Simulation summary

crystal  symmetry  method  ε_2^inter(0.5 eV)  ε_2^inter(0.75 eV)  ε_2^inter(1 eV)  ε_2^inter(1.25 eV)  ε_2^inter(1.5 eV)  ε_2^inter(2 eV)
TiTa3Mo4  P4/mmm  r2SCAN meta-GGA  55  36  29  28  17  16